Compound	Space group	Method	Result
As3N5	C2/c	revPBE0	calculated smallest valence-to-conduction band gap at the same k-point 4.199 eV
trigonal CsLiZrF6 (cesium lithium zirconium fluoride)	P312	PET-MAD-S 1.6 (machine-learned potential)	lowest zone-center optical phonon frequency (negative if imaginary) 51.12 cm⁻¹